ZnCr2O2Se2 (Cm), neutral Va_Cr (site 3 of 3), 28-atom cell, from the pure elements; DFT (PBEsol); formation energy: 1.5 eV